Task: estimate the r2SCAN+rVV10 result for the band of the O-H stretch of OH bonded to Si (one mode per cell) at the reacting site before the step O-SiMe3* + ZrCp(NMe2)3 → O-Zr(C5H5)(NMe2)2* + SiMe3(NMe2) (earlier: SiMe3(NMe2) binds at O-H and loses NMe2 as HNMe2) on α-cristobalite SiO2(101) with a single-silanol density of 4.9 nm⁻² (cell area 1.6 nm²) (remark: not checked against measurements).
Answer: infrared intensity per cell for polarization perpendicular to the surface 29 km/mol

Q: What does r2SCAN+rVV10 give for the band of the symmetric C-H stretch of CH3 bonded to Al (one mode per cell) at the reacting site after the step AlMe2(OiPr) → AlMe(OiPr)* + Me* on bare Ru(0001) (1.0 nm² cell) (remark: not checked against measurements; the product may have lower forms)?
A: The infrared intensity per cell for polarization perpendicular to the surface is 5.5 km/mol.

Q: What does r2SCAN+rVV10 give for the band of the rock of SiH3 bonded to Si (2 modes per cell) at the reacting site after the step SiH3CH3(g) → SiH3* + CH3* (at the two atoms of one dimer (bare Si and bare Si)) on Si(001)-(2×1) surface terminated with hydrogen except at the reaction site (cell area 2.4 nm²) (remark: not checked against measurements; the product may have lower forms)?
A: The infrared intensity per cell for polarization perpendicular to the surface is 0.6 km/mol.

Q: What does PBEsol give for the band of the skeletal bend at CH bonded to two C and Hf (the lower in wavenumber of 2 such; 2 modes per cell) at the reacting site after the step N-H* + HfCp(NMe2)3 → N-Hf(C5H5)(NMe2)2* + HNMe2 on β-Si3N4(0001) with 6.0 NH2/nm² and 6.0 NH/nm² (cell area 1.5 nm²) (remark: not checked against measurements; the product may have lower forms; rough, from few k-points)?
A: The absolute IR intensity A per cell (E ∥ surface, both directions summed) is 50 km/mol.